Computed values

| formula | symmetry | system | functional | remark | result |
|---|---|---|---|---|---|
| HfZrSnSe6 (hafnium zirconium tin selenide) | R3, No. 146 | - | rVV10 | without LO-TO splitting | top optical phonon 220 cm⁻¹ |
| Li2Al2SSe3 | C2, No. 5 | - | HSE | - | density 3.137 g/cm³; mean distance to the nearest neighbour 2.361 Å; lattice constant a 12.02 Å; lattice constant b 5.822 Å; lattice constant c 5.764 Å; β of the conventional cell 117.9 ° |
| yellow mercury(II) iodide | Cmc21, No. 36 | pressure: 1 GPa | MACE-MPA-0+D3(BJ) (machine-learned potential) | - | lowest optical phonon at the zone centre (negative if imaginary) 16.31 cm⁻¹ |
| SrZrP2O8 | C2/m, No. 12 | - | r²SCAN0 | - | calculated smallest direct gap 7.084 eV |
| Si4GeSn3 | Pmm2, No. 25 | pressure: 0.5 GPa | GFN1-xTB (tight binding) | - | volume 25.5 Å³ per atom |
| Hf4RhZn | P4/mmm | +3% biaxial strain in the (001) plane | TM | - | volume 19.1 Å³ per atom |
| In2SeS | R3m, No. 160 | - | HSE06+D3(BJ) | - | calculated smallest direct gap 1.425 eV |
| ScInGa2N4 (scandium indium gallium nitride) | P2/m, No. 10 | +2% axial strain in the [001] direction | MN15-L | - | calculated band gap 1.37 eV |